Q: What does AFQMC give for rock-salt yttrium nitride (with r2SCAN cell and atomic positions)?
A: The cohesive energy is 6.51 eV per atom.
When it is measured, the cohesive energy is 1197 kJ/mol (heats of formation).